Computed values

Within r²SCAN + spin-orbit coupling, p-type conduction in Nb₂Cs₅S₄Cl₉ (Immm, No. 71) is found to have a Seebeck coefficient at 900 K and a carrier concentration of 1e+18 cm⁻³ of 699 μV/K, a Seebeck coefficient at 900 K and a carrier concentration of 1e+19 cm⁻³ of 500 μV/K, a Seebeck coefficient at 900 K and a carrier concentration of 1e+20 cm⁻³ of 300 μV/K and a Seebeck coefficient at 900 K and a carrier concentration of 1e+21 cm⁻³ of 77 μV/K. Within HSE06 + spin-orbit coupling, conduction electrons in half-Heusler SnCoTa (F4̄3m, No. 216) is found to have a Seebeck coefficient at 900 K and a carrier concentration of 1e+18 cm⁻³ of -713 μV/K, a Seebeck coefficient at 900 K and a carrier concentration of 1e+19 cm⁻³ of -519 μV/K, a Seebeck coefficient at 900 K and a carrier concentration of 1e+20 cm⁻³ of -324 μV/K and a Seebeck coefficient at 900 K and a carrier concentration of 1e+21 cm⁻³ of -148 μV/K. Within HSE06 + spin-orbit coupling, holes in SiO2 (Ibam) is found to have a Seebeck coefficient at 900 K and a carrier concentration of 1e+18 cm⁻³ of 858 μV/K, a Seebeck coefficient at 900 K and a carrier concentration of 1e+19 cm⁻³ of 660 μV/K, a Seebeck coefficient at 900 K and a carrier concentration of 1e+20 cm⁻³ of 461 μV/K and a Seebeck coefficient at 900 K and a carrier concentration of 1e+21 cm⁻³ of 262 μV/K. Within r²SCAN + spin-orbit coupling, p-type conduction in ZnMgS₂ (Pmc2₁, No. 26) is found to have a Seebeck coefficient at 900 K and a carrier concentration of 1e+18 cm⁻³ of 780 μV/K, a Seebeck coefficient at 900 K and a carrier concentration of 1e+19 cm⁻³ of 582 μV/K, a Seebeck coefficient at 900 K and a carrier concentration of 1e+20 cm⁻³ of 385 μV/K and a Seebeck coefficient at 900 K and a carrier concentration of 1e+21 cm⁻³ of 194 μV/K. P-type conduction in half-Heusler SnPdZr was studied in HSE06 + spin-orbit coupling, where its Seebeck coefficient at 900 K and a carrier concentration of 1e+18 cm⁻³ equals -68 μV/K, its Seebeck coefficient at 900 K and a carrier concentration of 1e+19 cm⁻³ equals 298 μV/K, its Seebeck coefficient at 900 K and a carrier concentration of 1e+20 cm⁻³ equals 316 μV/K and its Seebeck coefficient at 900 K and a carrier concentration of 1e+21 cm⁻³ equals 142 μV/K. Electrons in Ca2Zr3O8 (C2/m) was studied in r²SCAN + spin-orbit coupling, where its Seebeck coefficient at 900 K and a carrier concentration of 1e+18 cm⁻³ equals -691 μV/K, its Seebeck coefficient at 900 K and a carrier concentration of 1e+19 cm⁻³ equals -493 μV/K, its Seebeck coefficient at 900 K and a carrier concentration of 1e+20 cm⁻³ equals -299 μV/K and its Seebeck coefficient at 900 K and a carrier concentration of 1e+21 cm⁻³ equals -132 μV/K. Conduction electrons in AlInBaF₆ (P3m1, No. 156) was studied in HSE06 + spin-orbit coupling, where its Seebeck coefficient at 900 K and a carrier concentration of 1e+18 cm⁻³ equals -755 μV/K, its Seebeck coefficient at 900 K and a carrier concentration of 1e+19 cm⁻³ equals -557 μV/K, its Seebeck coefficient at 900 K and a carrier concentration of 1e+20 cm⁻³ equals -360 μV/K and its Seebeck coefficient at 900 K and a carrier concentration of 1e+21 cm⁻³ equals -173 μV/K. Within HSE06 + spin-orbit coupling, holes in Bi4O4Se3 (Amm2) is found to have a Seebeck coefficient at 900 K and a carrier concentration of 1e+18 cm⁻³ of 273 μV/K, a Seebeck coefficient at 900 K and a carrier concentration of 1e+19 cm⁻³ of 395 μV/K, a Seebeck coefficient at 900 K and a carrier concentration of 1e+20 cm⁻³ of 213 μV/K and a Seebeck coefficient at 900 K and a carrier concentration of 1e+21 cm⁻³ of 49 μV/K. Holes in AgZnAsS3 (Cc) was studied in r²SCAN + spin-orbit coupling, where its Seebeck coefficient at 900 K and a carrier concentration of 1e+18 cm⁻³ equals 763 μV/K, its Seebeck coefficient at 900 K and a carrier concentration of 1e+19 cm⁻³ equals 564 μV/K, its Seebeck coefficient at 900 K and a carrier concentration of 1e+20 cm⁻³ equals 367 μV/K and its Seebeck coefficient at 900 K and a carrier concentration of 1e+21 cm⁻³ equals 176 μV/K. Within HSE06 + spin-orbit coupling, electrons in K3SbS4 (Cmc21) is found to have a Seebeck coefficient at 900 K and a carrier concentration of 1e+18 cm⁻³ of -679 μV/K, a Seebeck coefficient at 900 K and a carrier concentration of 1e+19 cm⁻³ of -481 μV/K, a Seebeck coefficient at 900 K and a carrier concentration of 1e+20 cm⁻³ of -286 μV/K and a Seebeck coefficient at 900 K and a carrier concentration of 1e+21 cm⁻³ of -102 μV/K. Within HSE06 + spin-orbit coupling, conduction electrons in AuAgTeSe₃ (P2₁/m, No. 11) is found to have a Seebeck coefficient at 900 K and a carrier concentration of 1e+18 cm⁻³ of -15 μV/K, a Seebeck coefficient at 900 K and a carrier concentration of 1e+19 cm⁻³ of -160 μV/K, a Seebeck coefficient at 900 K and a carrier concentration of 1e+20 cm⁻³ of -210 μV/K and a Seebeck coefficient at 900 K and a carrier concentration of 1e+21 cm⁻³ of -94 μV/K. Within r²SCAN + spin-orbit coupling, p-type conduction in TaLa₃O₇ (Cmmm, No. 65) is found to have a Seebeck coefficient at 900 K and a carrier concentration of 1e+18 cm⁻³ of 837 μV/K, a Seebeck coefficient at 900 K and a carrier concentration of 1e+19 cm⁻³ of 639 μV/K, a Seebeck coefficient at 900 K and a carrier concentration of 1e+20 cm⁻³ of 441 μV/K and a Seebeck coefficient at 900 K and a carrier concentration of 1e+21 cm⁻³ of 245 μV/K. Holes in MgZnSe2 (Cm) was studied in HSE06 + spin-orbit coupling, where its Seebeck coefficient at 900 K and a carrier concentration of 1e+18 cm⁻³ equals 705 μV/K, its Seebeck coefficient at 900 K and a carrier concentration of 1e+19 cm⁻³ equals 507 μV/K, its Seebeck coefficient at 900 K and a carrier concentration of 1e+20 cm⁻³ equals 312 μV/K and its Seebeck coefficient at 900 K and a carrier concentration of 1e+21 cm⁻³ equals 141 μV/K. Within HSE06 + spin-orbit coupling, p-type conduction in GaLa₂N₃ (C2/c, No. 15) is found to have a Seebeck coefficient at 900 K and a carrier concentration of 1e+18 cm⁻³ of 744 μV/K, a Seebeck coefficient at 900 K and a carrier concentration of 1e+19 cm⁻³ of 545 μV/K, a Seebeck coefficient at 900 K and a carrier concentration of 1e+20 cm⁻³ of 349 μV/K and a Seebeck coefficient at 900 K and a carrier concentration of 1e+21 cm⁻³ of 167 μV/K. Within HSE06 + spin-orbit coupling, conduction electrons in Al₂MgSi₆O₁₆ (P1, No. 1) is found to have a Seebeck coefficient at 900 K and a carrier concentration of 1e+18 cm⁻³ of -555 μV/K, a Seebeck coefficient at 900 K and a carrier concentration of 1e+19 cm⁻³ of -358 μV/K and a Seebeck coefficient at 900 K and a carrier concentration of 1e+20 cm⁻³ of -172 μV/K. Within HSE06 + spin-orbit coupling, p-type conduction in ScSeS (P1̄, No. 2) is found to have a Seebeck coefficient at 900 K and a carrier concentration of 1e+18 cm⁻³ of 681 μV/K, a Seebeck coefficient at 900 K and a carrier concentration of 1e+19 cm⁻³ of 483 μV/K, a Seebeck coefficient at 900 K and a carrier concentration of 1e+20 cm⁻³ of 288 μV/K and a Seebeck coefficient at 900 K and a carrier concentration of 1e+21 cm⁻³ of 115 μV/K. P-type conduction in Rb₃As (P6₃/mmc, No. 194) was studied in HSE06 + spin-orbit coupling, where its Seebeck coefficient at 900 K and a carrier concentration of 1e+18 cm⁻³ equals -192 μV/K, its Seebeck coefficient at 900 K and a carrier concentration of 1e+19 cm⁻³ equals -189 μV/K, its Seebeck coefficient at 900 K and a carrier concentration of 1e+20 cm⁻³ equals 165 μV/K and its Seebeck coefficient at 900 K and a carrier concentration of 1e+21 cm⁻³ equals 214 μV/K. Within r²SCAN + spin-orbit coupling, p-type conduction in BaVO₆As (P2₁/c, No. 14) is found to have a Seebeck coefficient at 900 K and a carrier concentration of 1e+18 cm⁻³ of 799 μV/K, a Seebeck coefficient at 900 K and a carrier concentration of 1e+19 cm⁻³ of 601 μV/K, a Seebeck coefficient at 900 K and a carrier concentration of 1e+20 cm⁻³ of 402 μV/K and a Seebeck coefficient at 900 K and a carrier concentration of 1e+21 cm⁻³ of 203 μV/K. Conduction electrons in LiRb₂AsO₄ (Cmc2₁, No. 36) was studied in HSE06 + spin-orbit coupling, where its Seebeck coefficient at 900 K and a carrier concentration of 1e+18 cm⁻³ equals -534 μV/K, its Seebeck coefficient at 900 K and a carrier concentration of 1e+19 cm⁻³ equals -338 μV/K and its Seebeck coefficient at 900 K and a carrier concentration of 1e+20 cm⁻³ equals -156 μV/K. Conduction electrons in MgSr₂TeO₆ (C2/m, No. 12) was studied in HSE06 + spin-orbit coupling, where its Seebeck coefficient at 900 K and a carrier concentration of 1e+18 cm⁻³ equals -528 μV/K, its Seebeck coefficient at 900 K and a carrier concentration of 1e+19 cm⁻³ equals -332 μV/K and its Seebeck coefficient at 900 K and a carrier concentration of 1e+20 cm⁻³ equals -151 μV/K. Within r²SCAN + spin-orbit coupling, holes in NaAlO2 (Pna21) is found to have a Seebeck coefficient at 900 K and a carrier concentration of 1e+18 cm⁻³ of 863 μV/K, a Seebeck coefficient at 900 K and a carrier concentration of 1e+19 cm⁻³ of 665 μV/K, a Seebeck coefficient at 900 K and a carrier concentration of 1e+20 cm⁻³ of 467 μV/K and a Seebeck coefficient at 900 K and a carrier concentration of 1e+21 cm⁻³ of 268 μV/K. Within r²SCAN + spin-orbit coupling, p-type conduction in Al₂Zn₃SeS₅ (R3, No. 146) is found to have a Seebeck coefficient at 900 K and a carrier concentration of 1e+18 cm⁻³ of 726 μV/K, a Seebeck coefficient at 900 K and a carrier concentration of 1e+19 cm⁻³ of 528 μV/K, a Seebeck coefficient at 900 K and a carrier concentration of 1e+20 cm⁻³ of 330 μV/K and a Seebeck coefficient at 900 K and a carrier concentration of 1e+21 cm⁻³ of 139 μV/K. P-type conduction in Au₂Tl₂P₂Se₆ (C2/m, No. 12) was studied in HSE06 + spin-orbit coupling, where its Seebeck coefficient at 900 K and a carrier concentration of 1e+18 cm⁻³ equals 694 μV/K, its Seebeck coefficient at 900 K and a carrier concentration of 1e+19 cm⁻³ equals 497 μV/K, its Seebeck coefficient at 900 K and a carrier concentration of 1e+20 cm⁻³ equals 300 μV/K and its Seebeck coefficient at 900 K and a carrier concentration of 1e+21 cm⁻³ equals 114 μV/K. Within r²SCAN + spin-orbit coupling, conduction electrons in gamma-Ge₃N₄ is found to have a Seebeck coefficient at 900 K and a carrier concentration of 1e+18 cm⁻³ of -628 μV/K, a Seebeck coefficient at 900 K and a carrier concentration of 1e+19 cm⁻³ of -430 μV/K, a Seebeck coefficient at 900 K and a carrier concentration of 1e+20 cm⁻³ of -239 μV/K and a Seebeck coefficient at 900 K and a carrier concentration of 1e+21 cm⁻³ of -83 μV/K. P-type conduction in Cd₂HgTe₃ (Cmc2₁, No. 36) was studied in r²SCAN + spin-orbit coupling (remark: The undoped crystal's own electrons and holes change the coefficient by 10 μV/K or more up to 10¹⁸ per cm³ at 600 K and up to 10¹⁹ at 900 K, and the second set's often at heavier doping and lower temperature too. Those values, of which some even have their sign reversed, hang on the gap, and on giving electrons and holes the same relaxation time. r2SCAN usually makes a gap too narrow. HSE06 gives these bands a gap of 0.76 eV), where its Seebeck coefficient at 900 K and a carrier concentration of 1e+18 cm⁻³ equals -89 μV/K, its Seebeck coefficient at 900 K and a carrier concentration of 1e+19 cm⁻³ equals 369 μV/K, its Seebeck coefficient at 900 K and a carrier concentration of 1e+20 cm⁻³ equals 226 μV/K and its Seebeck coefficient at 900 K and a carrier concentration of 1e+21 cm⁻³ equals 78 μV/K. Within r²SCAN + spin-orbit coupling, conduction electrons in half-Heusler FeTaSb (remark: The undoped crystal's own electrons and holes change the coefficient by 10 μV/K or more up to 10¹⁸ per cm³ at 900 K, and the second set's often at heavier doping and lower temperature too. Those values hang on the gap, and on giving electrons and holes the same relaxation time. HSE06 gives these bands a gap of 1.57 eV) is found to have a Seebeck coefficient at 900 K and a carrier concentration of 1e+18 cm⁻³ of -516 μV/K, a Seebeck coefficient at 900 K and a carrier concentration of 1e+19 cm⁻³ of -436 μV/K, a Seebeck coefficient at 900 K and a carrier concentration of 1e+20 cm⁻³ of -249 μV/K and a Seebeck coefficient at 900 K and a carrier concentration of 1e+21 cm⁻³ of -123 μV/K. Within HSE06 + spin-orbit coupling, holes in BaLa2O4 (Cmcm) is found to have a Seebeck coefficient at 900 K and a carrier concentration of 1e+18 cm⁻³ of 820 μV/K, a Seebeck coefficient at 900 K and a carrier concentration of 1e+19 cm⁻³ of 622 μV/K, a Seebeck coefficient at 900 K and a carrier concentration of 1e+20 cm⁻³ of 423 μV/K and a Seebeck coefficient at 900 K and a carrier concentration of 1e+21 cm⁻³ of 225 μV/K. Within HSE06 + spin-orbit coupling, conduction electrons in Al₂CaSiO₆ (Cc, No. 9) is found to have a Seebeck coefficient at 900 K and a carrier concentration of 1e+18 cm⁻³ of -529 μV/K, a Seebeck coefficient at 900 K and a carrier concentration of 1e+19 cm⁻³ of -333 μV/K and a Seebeck coefficient at 900 K and a carrier concentration of 1e+20 cm⁻³ of -152 μV/K. Within DFT-HSE06, holes in SmCuPb (P63mc) is found to have a Seebeck coefficient at 900 K and a carrier concentration of 1e+18 cm⁻³ of -27 μV/K, a Seebeck coefficient at 900 K and a carrier concentration of 1e+19 cm⁻³ of -26 μV/K, a Seebeck coefficient at 900 K and a carrier concentration of 1e+20 cm⁻³ of -24 μV/K and a Seebeck coefficient at 900 K and a carrier concentration of 1e+21 cm⁻³ of 15 μV/K. Within HSE06 + spin-orbit coupling, conduction electrons in orthorhombic Ni₂BaP₄ is found to have a Seebeck coefficient at 900 K and a carrier concentration of 1e+18 cm⁻³ of 18 μV/K, a Seebeck coefficient at 900 K and a carrier concentration of 1e+19 cm⁻³ of 18 μV/K, a Seebeck coefficient at 900 K and a carrier concentration of 1e+20 cm⁻³ of 17 μV/K and a Seebeck coefficient at 900 K and a carrier concentration of 1e+21 cm⁻³ of 15 μV/K. Conduction electrons in Ca₅Si₂N₆ (C2/m, No. 12) was studied in HSE06 + spin-orbit coupling, where its Seebeck coefficient at 900 K and a carrier concentration of 1e+18 cm⁻³ equals -696 μV/K, its Seebeck coefficient at 900 K and a carrier concentration of 1e+19 cm⁻³ equals -498 μV/K, its Seebeck coefficient at 900 K and a carrier concentration of 1e+20 cm⁻³ equals -301 μV/K and its Seebeck coefficient at 900 K and a carrier concentration of 1e+21 cm⁻³ equals -118 μV/K. Within r²SCAN + spin-orbit coupling, p-type conduction in elpasolite YNaRb₂F₆ (remark: The holes are so heavy that they may hop rather than move in bands, which the calculation assumes) is found to have a Seebeck coefficient at 900 K and a carrier concentration of 1e+18 cm⁻³ of 910 μV/K, a Seebeck coefficient at 900 K and a carrier concentration of 1e+19 cm⁻³ of 712 μV/K, a Seebeck coefficient at 900 K and a carrier concentration of 1e+20 cm⁻³ of 514 μV/K and a Seebeck coefficient at 900 K and a carrier concentration of 1e+21 cm⁻³ of 315 μV/K.